RbNaCdTe₂ [I-4m2, tetragonal]
functional: SevenNet-0+D3(BJ) (machine-learned potential)
volume per atom: 33 Å³/atom

CoPdAgIn [Pmmm, orthorhombic]
functional: HSE06 hybrid DFT
computed energy gap: 0.0 eV